DFT results

Compound & Symmetry & System & Theory & Remark & Formation energy E$_{f}$ [eV] \\
\hline
BaLaO$_{6}$Ti$_{2}$ & P4/mmm & neutral V$_{O}$ defect (site 2 of 3), 30-atom supercell, elemental reference states & SevenNet-l3i5 (machine-learned potential) & - & 5.28 \\
AsB$_{6}$P$_{5}$ & Cm & neutral V$_{P}$ defect (site 4 of 5), 24-atom supercell, elemental reference states & rev-vdW-DF2 & doubtful: it includes the strain energy of another functional's geometry & 4.99 \\
Cu$_{2}$MoTe$_{4}$ & I-4 & neutral V$_{Cu}$ defect, 35-atom supercell, elemental reference states & HSE06 hybrid DFT & doubtful: it includes the strain energy of another functional's geometry & 1.43 \\
BaMg$_{6}$Sn$_{2}$ & P4/mmm & neutral V$_{Ba}$ defect, 36-atom supercell, elemental reference states & DFT (PBEsol) & doubtful & 3.24 \\
In$_{4}$N$_{3}$P & Pm & neutral P$_{i}$ defect, 32-atom supercell, elemental reference states & DFT (PBEsol) & - & 1.99 \\
Ag$_{3}$BaIn$_{4}$ & P4/mmm & neutral V$_{Ag}$ defect (8-fold site), 32-atom supercell, elemental reference states & HSE06 hybrid DFT & doubtful: it includes the strain energy of another functional's geometry & 0.35 \\
Ga$_{8}$NP$_{7}$ & R3 & neutral V$_{P}$ defect (site 3 of 3), 32-atom supercell, elemental reference states & MACE-MPA-0 (machine-learned potential) & - & 1.09 \\
S$_{2}$Sc$_{4}$Se & R-3m & neutral V$_{Sc}$ defect (3-fold site), 28-atom supercell, elemental reference states & PET-OMAD-S (machine-learned potential) & - & 2.23 \\
AlAs$_{6}$B$_{3}$Ga$_{2}$ & Cm & neutral V$_{B}$ defect (site 3 of 3), 48-atom supercell, elemental reference states & MACE-MPA-0 (machine-learned potential) & - & 0.19 \\
CaCu$_{3}$O$_{12}$Sn$_{4}$ & Im-3 & neutral V$_{O}$ defect, 40-atom supercell, elemental reference states & DFT-LDA & doubtful: it includes the strain energy of another functional's geometry & 3.38 \\
Mo6IrPt & Pm-3 & neutral Mo vacancy, 32-atom cell, from the pure elements & r2SCAN meta-GGA & - & 2.13 \\
F$_{6}$GaIn & P-31c & neutral H$_{i}$ defect, 48-atom supercell, elemental reference states & r2SCAN meta-GGA & - & 2.06 \\
CuSnZr & P6$_{3}$mc & neutral V$_{Cu}$ defect, 36-atom supercell, elemental reference states & HSE06 hybrid DFT & doubtful: it includes the strain energy of another functional's geometry & 0.58 \\
Mo$_{3}$Se$_{6}$TaTe$_{2}$ & P1 & neutral Mo$_{i}$ defect, 24-atom supercell, elemental reference states & HSE06 hybrid DFT & doubtful: it includes the strain energy of another functional's geometry & 1.26 \\
shandite (Ni$_{3}$Pb$_{2}$S$_{2}$) & - & neutral V$_{S}$ defect, 28-atom supercell, elemental reference states & MACE-MPA-0 (machine-learned potential) & - & 2.44 \\
Ga$_{3}$PtRu$_{2}$ & P4/mmm & neutral V$_{Pt}$ defect, 24-atom supercell, elemental reference states & r²SCAN+D3(BJ)-ATM+SOC & - & 1.19 \\